formula & space group & system & method & remark & result & measured \\
\hline
trigonal Hf5MoC4 & #164 & pressure: 8 GPa & vdW-DF-cx & - & density of states within about 0.2 eV of the Fermi level 0.365 states/eV per atom & - \\
orthorhombic KAsO2 & #57 & +1% (100) biaxial strain & GGA-PBEsol & - & lowest optical phonon at the zone centre (negative if imaginary) 38.87 cm⁻¹; mean electronic relative permittivity 3.220; long-wavelength refractive index (mean over directions) 1.794 & - \\
tetragonal PdNi9Al2 & #123 & -1% (001) biaxial strain & WC & doubtful & net magnetic moment 0.23 μB per atom & - \\
rock-salt GaN & Fm-3m & at 10 GPa & GGA-PBEsol & - & bulk modulus 277 GPa & GaN (NaCl type, Fm-3m): bulk modulus = 208 GPa (bulk material, high-pressure phase, high-pressure X-ray diffraction) \\
trigonal TiWN2 & #156 & - & LDA & - & volume 9.6 Å³ per atom & - \\
trigonal CuAlTe2 & #156 & -3% biaxial (0001) strain at constant perpendicular cell length & PET-OMAD-S (machine-learned potential) & without LO-TO splitting & highest zone-center phonon frequency 386 cm⁻¹ & - \\
Sc2InGaO6 & P-3m1 & - & GW (G0W0@PBEsol) & - & calculated band gap 3.22 eV & - \\
tetragonal Pd & #139 & - & EAM (force field) & doubtful: the cell is unstable against strain in DFT & elastic constant C11 179.6 GPa; elastic constant C12 202.9 GPa; elastic constant C13 164.8 GPa; elastic constant C33 201.2 GPa; elastic constant C44 64.52 GPa & - \\
cubic ordered SrZr0.5Ti0.5O3 & #225 & [111] axis strained uniaxially by +1% & GGA-PBEsol & - & lattice constant a 8.029 Å; density 5.266 g/cm³; mean distance to the nearest neighbour 2.136 Å; shortest distance from Zr to its first shell of neighbours 2.066 Å; longest distance from Zr to its first shell of neighbours 2.066 Å; mean transverse strain -0.290 % & - \\
tetragonal PbCd4S4Se & #119 & -1.5% (100) biaxial strain & PBE+D3 & - & mean electron effective mass 0.21 electron masses & - \\
tetragonal ordered Ga0.5Al0.5Sb & #115 & -2% (001) biaxial strain & PET-OMAD-S (machine-learned potential) & without LO-TO splitting & highest zone-center phonon frequency 330 cm⁻¹ & - \\
BaSrPtO4 & I4mm & - & GGA-PBE & - & density 7.501 g/cm³; mean distance to the nearest neighbour 2.201 Å; lattice constant a 4.050 Å; lattice constant c 13.07 Å; mean distance from the Pt site to its 6 nearest neighbours 2.059 Å & - \\